{"formula": "tetragonal As₂Mg₇Te₆Zn₂", "sg": "No. 115", "case": "neutral V_Te defect, Te-rich limit", "xc": "r²SCAN+rVV10", "defect formation energy [eV]": 3.5}